Computed values

formula; space group; functional; result
C10H6AgNO2; P-1; r²SCAN+rVV10; formation energy from the elements -0.2 eV/atom
CaY3Ag4; P4/mmm; r²SCAN; "Re ε_r at 633 nm wavelength -3.0; imaginary part of the dielectric function at 633 nm 4.4"
KAgHfSeS2; P21/m; r²SCAN; "conduction-band effective mass along b 0.38 m_e; m_e* (4° from [100]) 1.4 m_e; m_e* at 4° from the ab-plane normal 12 m_e"
NiPt3Ga; Cmcm; r²SCAN; "Ni-site V_zz -6.17 ×10²¹ V/m²; Ni quadrupolar asymmetry parameter η_Q 0.04; Ni quadrupolar coupling constant C_Q (absolute value) 24.2 MHz; frequency of the uppermost Ni NQR line 12.1 MHz; Ga-site V_zz -2.11 ×10²¹ V/m²; Ga quadrupolar asymmetry parameter η_Q 0.45"
ordered SrMg0.5Zn0.5Au; Ibam; r²SCAN; "Bader volume averaged over Sr sites 21.8 Å3; Bader volume averaged over Mg sites 7.7 Å3; Bader volume averaged over Au sites 42.0 Å3; Bader volume averaged over Zn sites 18.1 Å3"
Cs3PuF7; Cm; r²SCAN+U; magnetic moment at the Pu site 3.53 μ_B
Ag2AsS3; Imm2; r²SCAN; "imaginary part of the interband dielectric function at 0.5 eV 5.7; imaginary part of the interband dielectric function at 0.75 eV 6.1; imaginary part of the interband dielectric function at 1 eV 3.3; imaginary part of the interband dielectric function at 1.25 eV 2.2; imaginary part of the interband dielectric function at 1.5 eV 1.9; imaginary part of the interband dielectric function at 2 eV 2.3"
HoCo2Ge2; I4/mmm; r²SCAN; "unscreened Drude plasma energy 3.59 eV; lowest plasmon energy 18.08 eV; absorptance averaged over the solar spectrum in the opaque limit 48 %; luminous transmittance T_lum for a 10 nm thin film 35 %; mean imaginary part of the interband dielectric function from 800 to 2500 nm 25"
Li4Mn5O10; P-1; r²SCAN+U; "energy above the convex hull 37 meV/atom; crystal density 4.22 g cm⁻³"
Ti5Si2Te2; Cmce; r²SCAN; "volume-specific absorption cross-section σ_abs/V of a small sphere in H₂O (400–700 nm) 17 μm²/μm³; volume-specific absorption cross-section σ_abs/V of a small sphere in H₂O (700–1350 nm) 6.1 μm²/μm³"
Li3BiO3; P-1; r²SCAN; E(VB) − E(VB−1) 0.01 eV
SrPdIn4; Cmcm; r²SCAN; "unscreened Drude plasma energy 5.03 eV; minimum unscreened ħω_p over polarizations 4.25 eV; lowest plasmon energy 11.37 eV; plasmonic figure of merit −ε′/ε″ at 633 nm 0.84; absorptance averaged over the solar spectrum in the opaque limit 28 %; luminous transmittance T_lum for a 10 nm thin film 25 %"
MgZn2O3; P-3m1; r²SCAN; "energy above the convex hull 68 meV/atom; cohesive energy (E_coh) 4.21 eV/atom; crystal density 5.87 g cm⁻³"
SrCaYBiO6; P-1; r²SCAN; "Bader volume averaged over Sr sites 16.3 Å3; Bader volume averaged over Ca sites 12.6 Å3; Bader volume averaged over Y sites 12.2 Å3; Bader volume averaged over Bi sites 12.3 Å3; Bader volume averaged over O sites 15.0 Å3"
NiRu4Ir5; P4/mmm; r²SCAN; calculated band-gap energy (incl. SOC) 0.00 eV
Ca2AgN; Cmcm; r²SCAN; atomic volume 20 A^3/atom